Computed values

When glassy zirconium niobium oxide (Nb/(Zr+Nb) = 0.17) is calculated with r2SCAN+rVV10 (remark: a learned potential made the glass), the gravimetric density is 5.384 g/cm³, the Young's modulus E is 127 GPa, the mean cationic coordination number ⟨CN⟩ is 6.58, the mean bond distance is 2.116 Å and the ΔE$_f$ is -3.50 eV/atom.